DFT results

Calculations on TiNbGe2As2 (P4mm) with DFT (PBEsol) yield a near-Fermi-level density of states (DOS, window half-width ≈ 0.4 eV) of 0.302 states/eV per atom.
Calculations on Al5N2Sb3 (Imm2) with WC yield a near-Fermi-level density of states (DOS, window half-width ≈ 0.4 eV) of 0.218 states/eV per atom.